We ran r2SCAN with independent particles and HSE06's gap, where absorption reaches 1 per μm on Br2InK (Cmcm) (remark: by direct transitions alone, 0.14 eV above the indirect gap) and found that its E(α = 1 μm⁻¹) is 2.07 eV.
When beta-MnO2 (gap: HSE06, wavelength: 589, thickness: 500) is calculated with r2SCAN+U with independent particles and HSE06's gap, where absorption reaches 1 per μm (remark: 0.55 eV above the gap), the E(α = 1 μm⁻¹) is 2.31 eV.
We ran r2SCAN+D4 with independent particles and HSE06's gap, where absorption reaches 1 per μm on ordered GaGeSe0.5S0.5 (P3m1) (remark: 0.48 eV above the gap) and found that its E(α = 1 μm⁻¹) is 1.35 eV.
We ran r2SCAN with independent particles and HSE06's gap, where absorption reaches 1 per μm on AcZrNbO6 (P-31c) (gap: HSE06, wavelength: 589, thickness: 500) (remark: by direct transitions alone, 0.24 eV above the indirect gap) and found that its E(α = 1 μm⁻¹) is 5.66 eV.
When CuO3Tm (Pnma) is calculated with r2SCAN+U+rVV10 with independent particles and r2SCAN+U+rVV10's gap, where absorption reaches 1 per μm (remark: by direct transitions alone, 0.09 eV above the indirect gap), the E(α = 1 μm⁻¹) is 1.26 eV.
When beta-BiFeO3 (Pnma) (gap: HSE06, wavelength: 496, thickness: 200) is calculated with r2SCAN+U with independent particles and HSE06's gap, where absorption reaches 1 per μm (remark: by direct transitions alone, 0.21 eV above the indirect gap), the E(α = 1 μm⁻¹) is 3.14 eV.
We ran an independent-particle absorption spectrum (r2SCAN, shifted to HSE06's gap) on K3BaYZrSb4 (P1) and found that its E(α = 1 μm⁻¹) is 1.35 eV, its zero-frequency birefringence at the independent-particle level is 0.393, its spread in the absorption edge across light polarizations is 0.50 eV, its long-wavelength refractive index (IPA) is 2.70, its ion-clamped dielectric constant within the independent-particle approximation (IPA) is 7.27 and its theoretical maximum solar cell efficiency for a film 100 nm thick is 21.9 %.
When CaNb2O6 (P-3) (gap: HSE06, wavelength: 589, thickness: 500) is calculated with r2SCAN with independent particles and HSE06's gap, where absorption reaches 1 per μm, the E(α = 1 μm⁻¹) is 5.42 eV.
We ran r2SCAN with independent particles and HSE06's gap, where absorption reaches 1 per μm on GaO (Pbca) and found that its E(α = 1 μm⁻¹) is 3.13 eV.
When BaLi2S4Sn (I-42m) is calculated with r2SCAN+rVV10 with independent particles and HSE06's gap, where absorption reaches 1 per μm (remark: 0.53 eV above the gap), the E(α = 1 μm⁻¹) is 4.11 eV.
When KSe3 (C2) is calculated with an independent-particle absorption spectrum (r2SCAN+rVV10, shifted to HSE06's gap) (remark: by direct transitions alone, 0.06 eV above the indirect gap), the E(α = 1 μm⁻¹) is 1.23 eV.
When AsGaHI (P3m1) is calculated with r2SCAN with independent particles and HSE06's gap, where absorption reaches 1 per μm, the E(α = 1 μm⁻¹) is 1.10 eV.
We ran r2SCAN with independent particles and HSE06's gap, where absorption reaches 1 per μm on B2HgO5Sr (P-1) (gap: HSE06, wavelength: 589, thickness: 500) (remark: 0.75 eV above the gap) and found that its E(α = 1 μm⁻¹) is 4.78 eV.
When O3TiV (R-3) (gap: HSE06, wavelength: 589, thickness: 30) is calculated with r2SCAN+U with independent particles and HSE06's gap, where absorption reaches 1 per μm (remark: by direct transitions alone, 0.26 eV above the indirect gap), the E(α = 1 μm⁻¹) is 1.91 eV.
We ran r2SCAN+rVV10 with independent particles and G0W0's gap, where absorption reaches 1 per μm on rhombohedral O3PbZr (R3c) (gap: G0W0, wavelength: 589, thickness: 500) and found that its E(α = 1 μm⁻¹) is 4.47 eV.
When CaNb2O4 (Pbcm) is calculated with r2SCAN+rVV10 with independent particles and HSE06's gap, where absorption reaches 1 per μm (remark: by direct transitions alone, 0.22 eV above the indirect gap), the E(α = 1 μm⁻¹) is 2.38 eV.
We ran an independent-particle absorption spectrum (r2SCAN, shifted to HSE06's gap) on trirutile O6Ta2V and found that its E(α = 1 μm⁻¹) is 1.61 eV, its zero-frequency birefringence at the independent-particle level is 0.199, its long-wavelength refractive index (IPA) is 2.61, its ion-clamped dielectric constant within the independent-particle approximation (IPA) is 6.81, its theoretical maximum solar cell efficiency for a film 50 nm thick is 20.5 % and its calculated blueshift of the optical absorption onset from the electronic band gap is 0.13 eV.
We ran r2SCAN+U with independent particles and r2SCAN+U's gap, where absorption reaches 1 per μm on FeO3V (R32) (remark: by direct transitions alone, 0.22 eV above the indirect gap) and found that its E(α = 1 μm⁻¹) is 0.52 eV.
When B3 AlSb is calculated with r2SCAN with independent particles and HSE06's gap, where absorption reaches 1 per μm (remark: by direct transitions alone, 0.98 eV above the indirect gap), the E(α = 1 μm⁻¹) is 2.69 eV.
We ran r2SCAN with independent particles and HSEsol's gap, where absorption reaches 1 per μm on AlAs4GaSiZn (I-4) (gap: own, wavelength: 589, thickness: 500) (remark: 0.42 eV above the gap) and found that its E(α = 1 μm⁻¹) is 2.22 eV.
When orthorhombic LaO3Ti is calculated with r2SCAN+U with independent particles and r2SCAN+U's gap, where absorption reaches 1 per μm (remark: by direct transitions alone, 0.27 eV above the indirect gap), the E(α = 1 μm⁻¹) is 1.31 eV.
When CsScP2Se6 (P312) is calculated with an independent-particle absorption spectrum (r2SCAN+rVV10, shifted to HSE06's gap) (remark: by direct transitions alone, 0.11 eV above the indirect gap), the E(α = 1 μm⁻¹) is 3.23 eV.
We ran r2SCAN with independent particles and HSE06's gap, where absorption reaches 1 per μm on pyrochlore Cd2Nb2O7 (gap: HSE06, wavelength: 589, thickness: 500) (remark: by direct transitions alone, 0.51 eV above the indirect gap) and found that its E(α = 1 μm⁻¹) is 4.12 eV.
When Y4Si3H4Br4F10 (P-1) is calculated with r2SCAN with independent particles and HSE06's gap, where absorption reaches 1 per μm (remark: by direct transitions alone, 0.12 eV above the indirect gap), the E(α = 1 μm⁻¹) is 4.69 eV.
We ran r2SCAN with independent particles and HSE06's gap, where absorption reaches 1 per μm on BaLa2NbN4F (I4/mcm) (remark: 0.75 eV above the gap) and found that its E(α = 1 μm⁻¹) is 2.69 eV.
When FeLa2NaO6 (P2_1/c) is calculated with r2SCAN+U with independent particles and r2SCAN+U's gap, where absorption reaches 1 per μm (remark: by direct transitions alone, 0.17 eV above the indirect gap), the E(α = 1 μm⁻¹) is 1.78 eV.
We ran r2SCAN+U with independent particles and r2SCAN+U's gap, where absorption reaches 1 per μm on Ba2CuO6Te (C2/m) (remark: by direct transitions alone, 0.24 eV above the indirect gap) and found that its E(α = 1 μm⁻¹) is 2.09 eV.
We ran r2SCAN+U with independent particles and r2SCAN+U's gap, where absorption reaches 1 per μm on Mo2O6W (P-31m) (remark: by direct transitions alone, 0.16 eV above the indirect gap) and found that its E(α = 1 μm⁻¹) is 2.03 eV.
We ran r2SCAN+rVV10 with independent particles and HSE06's gap, where absorption reaches 1 per μm on CsGaS4Sn (P2/c) (remark: by direct transitions alone, 0.37 eV above the indirect gap) and found that its E(α = 1 μm⁻¹) is 2.79 eV.
We ran r2SCAN+rVV10 with independent particles and HSE06's gap, where absorption reaches 1 per μm on MgNa2S4Sn (P2/m) (remark: by direct transitions alone, 0.45 eV above the indirect gap) and found that its E(α = 1 μm⁻¹) is 2.08 eV.
When orthorhombic InS is calculated with r2SCAN with independent particles and HSE06's gap, where absorption reaches 1 per μm (remark: by direct transitions alone, 0.64 eV above the indirect gap), the E(α = 1 μm⁻¹) is 2.40 eV.
We ran r2SCAN+rVV10 with independent particles and HSE06's gap, where absorption reaches 1 per μm on cristobalite-like GeSe2 (I-42d) (gap: HSE06, wavelength: 589, thickness: 500) (remark: by direct transitions alone, 0.47 eV above the indirect gap) and found that its E(α = 1 μm⁻¹) is 2.84 eV.